Calculated properties

At the r2SCAN level, CaZn12 (I4/mmm) shows a spectral position of the reflectivity minimum of 710 nm and a dip reflectivity R_dip of 70 %.
According to r2SCAN, Mg3Pd4Ga2 (P-3m1) has a spectral position of the reflectivity minimum of 460 nm and a dip reflectivity R_dip of 31 %.
At the r2SCAN level, La2Pt2Sn (P4/mbm) shows a spectral position of the reflectivity minimum of 610 nm and a dip reflectivity R_dip of 42 %.
According to r2SCAN, alpha-tin (Fd-3m) has a spectral position of the reflectivity minimum of 580 nm and a dip reflectivity R_dip of 41 %.
According to r2SCAN, Ca2Pd4BiSb3 (P-4m2) has a spectral position of the reflectivity minimum of 480 nm and a dip reflectivity R_dip of 28 %.
According to r2SCAN, HfZrMoCu (F-43m) has a spectral position of the reflectivity minimum of 440 nm and a dip reflectivity R_dip of 43 %.
At the r2SCAN level, Ba3YAl8 (R3m) shows a spectral position of the reflectivity minimum of 420 nm and a dip reflectivity R_dip of 54 %.
According to r2SCAN, Ta2RhPt (Cmmm) has a spectral position of the reflectivity minimum of 720 nm and a dip reflectivity R_dip of 55 %.